{"compound": "NaLi5BeTe4", "space_group": "C2/c", "method": "optB86b-vdW", "net moment [μB/atom]": 0.00}
{"compound": "Hg2Zn2Ti9N8", "space_group": "R-3m", "system": "spin-paired calculation", "method": "DFT-r2SCAN", "density [g/cm³]": 7.37, "cohesive energy [eV/atom]": 5.51, "states at Fermi level [per eV per atom]": 0.461}
{"compound": "Na4Rh2As4F", "space_group": "P4/mnc", "method": "r2SCAN+rVV10", "volume [Å³/atom]": 18.2}
{"compound": "Cu8WMo3Te16", "space_group": "P-4m2", "system": "neutral Cu vacancy, Cu-rich", "method": "r2SCAN+rVV10", "defect formation energy [eV]": 1.05}